Simulation summary

r²SCAN+rVV10 predicts that a freestanding (211)-oriented antipolar Pbca ZrO2 thin film with a thickness of 5 cation layers (indices for (a, b, c) = (10.1, 5.3, 5.1) Å, 8 H2O(ads) per 91 Å² on each side) (remark: not checked against measurements) has a ⟨M–O⟩ bond length of 3-coordinated surface O atoms of 2.13 Å, a Bader partial charge averaged over surface oxygen atoms bridging 3 cations of -1.31 e, a ⟨M–O⟩ bond length of 4-coordinated surface O atoms of 2.18 Å, a Bader partial charge averaged over surface oxygen atoms bridging 4 cations of -1.34 e, a mean d(M–OH) for surface OH bonded to 1 cation of 2.17 Å and an average Bader charge per surface OH with 1 cation neighbor of -0.70 e. r²SCAN+rVV10 gives a slab model of the orthorhombic Pca21 HfO2 (011) surface (free-standing, 8 cation layers) (bare slab, polar direction along c, face labels follow the polarization of the bulk-truncated structure) (remark: not checked against measurements; the film left that phase as it relaxed, and what it became depends on the search) a ⟨M–O⟩ bond length of 3-coordinated O at the positive polar (P⁺) termination of 2.14 Å and a ⟨q_Bader⟩ of O_3c at the positive polar surface of -1.31 e. r²SCAN+rVV10 gives a slab model of the orthorhombic Pca21 Hf0.5Zr0.5O2 (101) surface (free-standing, 8 cation layers) (polar along c, Hf and Zr ordered in alternate layers, positive face carrying 2 extra OH⁻ and negative face 2 extra H⁺ per 37 Å²) (remark: not checked against measurements; it may have no barrier to the lower form; only metastable) a ⟨M–O⟩ bond length of 3-coordinated O at the positive polar (P⁺) termination of 2.14 Å, a ⟨q_Bader⟩ of O_3c at the positive polar surface of -1.33 e, an average M–OH bond length for OH attached to 1 metal center at the P+ surface of 1.96 Å, a mean net charge from Bader analysis of OH with 1 cation neighbour on the polarisation's positive face of -0.67 e, a mean length of the bonds from OH to its 2 coordinating metal ions at the positive polar termination of 2.22 Å and a Bader charge averaged over OH species bonded to 2 cations at the surface with positive bound charge of -0.70 e.